With DFT-r2SCAN, we obtain for the (101) surface of Ba3AlO5 [I4/mcm] (ending in O over Ba) a vacuum work function of 3.97 eV.

With DFT-r2SCAN, we obtain for the (10-12) surface of TbAuGe [P63mc] (ending in Ge over Au and 2 Tb) a vacuum work function of 4.06 eV.